## Cu2 Ga4 La3 (C2/m)
r²SCAN results
ħω_p (intraband, unscreened): 2.70 eV
smallest principal Drude plasma energy ħω_p: 1.86 eV
energy of the lowest plasmon mode: 12.72 eV
solar absorptance of an opaque sample: 45 %
T_lum (film thickness 10 nm): 27 %
width of the hyperbolic frequency range: 0.00 eV

## Bi1 Sb3 Se2 Y6 (C2/m)
r2SCAN+rVV10 results
ħω_p (intraband, unscreened): 3.85 eV
smallest principal Drude plasma energy ħω_p: 3.77 eV
energy of the lowest plasmon mode: 15.35 eV
solar absorptance of an opaque sample: 62 %
T_lum (film thickness 10 nm): 43 %
width of the hyperbolic frequency range: 0.00 eV

## Ag5 Pd1 Sc6 (Cmmm)
r²SCAN results
ħω_p (intraband, unscreened): 4.72 eV
smallest principal Drude plasma energy ħω_p: 4.44 eV
energy of the lowest plasmon mode: 11.26 eV
−ε1/ε2 at 633 nm: 0.48
solar absorptance of an opaque sample: 40 %
T_lum (film thickness 10 nm): 55 %

## Ir3 Si4 Zr2 (Cmce)
r²SCAN results
ħω_p (intraband, unscreened): 2.90 eV
smallest principal Drude plasma energy ħω_p: 2.35 eV
energy of the lowest plasmon mode: 20.65 eV
solar absorptance of an opaque sample: 48 %
T_lum (film thickness 10 nm): 25 %
width of the hyperbolic frequency range: 0.00 eV

## AgPdSe3 (C2/m)
r²SCAN results
ħω_p (intraband, unscreened): 2.72 eV
smallest principal Drude plasma energy ħω_p: 1.22 eV
energy of the lowest plasmon mode: 15.17 eV
−ε1/ε2 at 633 nm: 0.16
solar absorptance of an opaque sample: 50 %
T_lum (film thickness 10 nm): 36 %

## Be2 F8 Rb3 (R-3m)
r²SCAN results
ħω_p (intraband, unscreened): 0.47 eV
smallest principal Drude plasma energy ħω_p: 0.36 eV
energy of the lowest plasmon mode: 0.73 eV
width Δ(ħω) of the transparency band above the plasmon: 0.00 eV
solar absorptance of an opaque sample: 96 %
T_lum (film thickness 10 nm): 94 %

## Ca1 Hf1 Sb2 (R3m)
r2SCAN+rVV10 results
ħω_p (intraband, unscreened): 2.79 eV
smallest principal Drude plasma energy ħω_p: 2.61 eV
energy of the lowest plasmon mode: 14.67 eV
solar absorptance of an opaque sample: 57 %
T_lum (film thickness 10 nm): 42 %
width of the hyperbolic frequency range: 0.00 eV

## Ag1 C1 Co1 La2 (P4/mmm)
r²SCAN results
ħω_p (intraband, unscreened): 2.75 eV
smallest principal Drude plasma energy ħω_p: 2.65 eV
energy of the lowest plasmon mode: 11.49 eV
solar absorptance of an opaque sample: 47 %
T_lum (film thickness 10 nm): 29 %
width of the hyperbolic frequency range: 0.00 eV

## Ca1 Ni1 Zn1 (P63/mmc)
r²SCAN results
ħω_p (intraband, unscreened): 5.47 eV
smallest principal Drude plasma energy ħω_p: 4.32 eV
energy of the lowest plasmon mode: 6.03 eV
−ε1/ε2 at 633 nm: 0.39
solar absorptance of an opaque sample: 36 %
T_lum (film thickness 10 nm): 29 %

## Sc2Zr3Ni2 (C2/m)
r²SCAN results
ħω_p (intraband, unscreened): 2.62 eV
smallest principal Drude plasma energy ħω_p: 2.10 eV
energy of the lowest plasmon mode: 15.35 eV
−ε1/ε2 at 633 nm: 0.09
solar absorptance of an opaque sample: 41 %
T_lum (film thickness 10 nm): 22 %

## Pt9 Sc2 Ti1 (P4/mmm)
r²SCAN results
ħω_p (intraband, unscreened): 3.95 eV
smallest principal Drude plasma energy ħω_p: 3.79 eV
energy of the lowest plasmon mode: 11.60 eV
solar absorptance of an opaque sample: 42 %
T_lum (film thickness 10 nm): 10 %
width of the hyperbolic frequency range: 0.00 eV

## Mg8InGa2 (C2/m)
r²SCAN results
ħω_p (intraband, unscreened): 5.58 eV
smallest principal Drude plasma energy ħω_p: 5.38 eV
energy of the lowest plasmon mode: 11.92 eV
−ε1/ε2 at 633 nm: 0.68
solar absorptance of an opaque sample: 24 %
T_lum (film thickness 10 nm): 11 %